At the PET-OMAD-S (machine-learned potential) level, LaNi2Al3 (P6/mmm) shows a single-crystal elastic constant C44 of 62.50 GPa, a Poisson's ratio (Hill) of 0.264, a speed of sound (longitudinal, polycrystalline) of 5.532 km/s, a polycrystalline transverse sound velocity of 3.131 km/s and a Debye temperature (elastic) of 407.0 K.
At the MACE-MPA-0 (machine-learned potential) level, MgPt2Al (P4/mmm) shows a single-crystal elastic constant C44 of 75.58 GPa, a Poisson's ratio (Hill) of 0.302, a speed of sound (longitudinal, polycrystalline) of 4.302 km/s, a polycrystalline transverse sound velocity of 2.290 km/s and a Debye temperature (elastic) of 307.5 K.
At the PET-OMAD-S (machine-learned potential) level, LaSeF (P-6m2) shows a single-crystal elastic constant C44 of 42.40 GPa, a Poisson's ratio (Hill) of 0.286, a speed of sound (longitudinal, polycrystalline) of 4.097 km/s, a polycrystalline transverse sound velocity of 2.242 km/s and a Debye temperature (elastic) of 270.2 K.
At the PET-OMat-S (machine-learned potential) level, Ga2AlB2Sb5 (R3m) shows a single-crystal elastic constant C44 of 29.98 GPa, a Poisson's ratio (Hill) of 0.256, a Vickers hardness (empirical model) of 5.069 GPa, a speed of sound (longitudinal, polycrystalline) of 4.413 km/s, a polycrystalline transverse sound velocity of 2.526 km/s and a Debye temperature (elastic) of 285.2 K.
In experiments on Fe (Im-3m) at ambient pressure, the Poisson's ratio is 0.279 (polycrystal), the longitudinal speed of sound is 5.85 km/s (plate (bulk) velocity), the transverse speed of sound is 3.23 km/s (293 K, isotropic solid) and the Debye temperature is 453 K (calorimetric, fitted to heat capacity curve). At the GGA-PBEsol level, Fe (Fm-3m) (at 7.5 GPa) (remark: doubtful) shows a single-crystal elastic constant C44 of 297.4 GPa, a Poisson's ratio (Hill) of 0.254, a speed of sound (longitudinal, polycrystalline) of 8.113 km/s, a polycrystalline transverse sound velocity of 4.660 km/s and a Debye temperature (elastic) of 723.8 K.
At the GGA-PBEsol level, Rb$_{2}$Cu$_{2}$SeTe (P$\bar{6}$m2) shows a single-crystal elastic constant C44 of 15.06 GPa, a Poisson's ratio (Hill) of 0.256, a speed of sound (longitudinal, polycrystalline) of 3.524 km/s, a polycrystalline transverse sound velocity of 2.017 km/s and a Debye temperature (elastic) of 220.2 K.
According to GGA-PBEsol, CuGa$_{5}$O$_{8}$ (F$\bar{4}$3m) has a single-crystal elastic constant C44 of 76.69 GPa, a maximum local spin moment of 0.110 μ_B, a Poisson's ratio (Hill) of 0.339, a speed of sound (longitudinal, polycrystalline) of 6.543 km/s, a polycrystalline transverse sound velocity of 3.227 km/s and a Debye temperature (elastic) of 494.7 K.
According to PET-OMAD-S (machine-learned potential), SrRh$_{2}$P$_{2}$ (I4/mmm) has a single-crystal elastic constant C44 of 20.99 GPa, a Poisson's ratio (Hill) of 0.305, a speed of sound (longitudinal, polycrystalline) of 4.456 km/s, a polycrystalline transverse sound velocity of 2.358 km/s and a Debye temperature (elastic) of 299.9 K.
At the SevenNet-0 (machine-learned potential) level, PtAu2In (I-4m2) shows a single-crystal elastic constant C44 of 15.51 GPa, a Poisson's ratio (Hill) of 0.461, a speed of sound (longitudinal, polycrystalline) of 3.182 km/s, a polycrystalline transverse sound velocity of 0.855 km/s and a Debye temperature (elastic) of 110.8 K.
According to PET-OMAD-S (machine-learned potential), Cs$_{2}$MgBr$_{4}$ (I4/mmm) has a single-crystal elastic constant C44 of 3.96 GPa, a Poisson's ratio (Hill) of 0.306, a speed of sound (longitudinal, polycrystalline) of 2.594 km/s, a polycrystalline transverse sound velocity of 1.371 km/s and a Debye temperature (elastic) of 138.7 K.
According to SevenNet-l3i5 (machine-learned potential), ScRhSi (P$\bar{6}$2m) has a single-crystal elastic constant C44 of 54.85 GPa, a Poisson's ratio (Hill) of 0.373, a speed of sound (longitudinal, polycrystalline) of 5.882 km/s, a polycrystalline transverse sound velocity of 2.647 km/s and a Debye temperature (elastic) of 353.6 K.
According to PET-OMAD-S (machine-learned potential), MgIrZn (I4mm) has a single-crystal elastic constant C44 of 84.79 GPa, a Poisson's ratio (Hill) of 0.281, a speed of sound (longitudinal, polycrystalline) of 4.240 km/s, a polycrystalline transverse sound velocity of 2.339 km/s and a Debye temperature (elastic) of 316.8 K.
At the MACE-MPA-0 (machine-learned potential) level, NbNi$_{3}$Si$_{4}$ (R3) shows a single-crystal elastic constant C44 of 54.27 GPa, a Poisson's ratio (Hill) of 0.366, a speed of sound (longitudinal, polycrystalline) of 6.064 km/s, a polycrystalline transverse sound velocity of 2.791 km/s and a Debye temperature (elastic) of 401.6 K.
According to HSE, MgLa$_{2}$Ag (Fm$\bar{3}$m) has a single-crystal elastic constant C44 of 28.74 GPa and a Poisson's ratio (Hill) of 0.328.
At the PET-OMat-S (machine-learned potential) level, TiMoSi2C4 (P3m1) shows a single-crystal elastic constant C44 of 44.21 GPa, a Poisson's ratio (Hill) of 0.329, a speed of sound (longitudinal, polycrystalline) of 7.964 km/s, a polycrystalline transverse sound velocity of 4.018 km/s and a Debye temperature (elastic) of 588.7 K.
At the PET-OMat-S (machine-learned potential) level, Ta$_{3}$VW$_{2}$C$_{3}$ (P3m1) shows a single-crystal elastic constant C44 of 99.08 GPa, a Poisson's ratio (Hill) of 0.289, a speed of sound (longitudinal, polycrystalline) of 5.428 km/s, a polycrystalline transverse sound velocity of 2.954 km/s and a Debye temperature (elastic) of 417.1 K.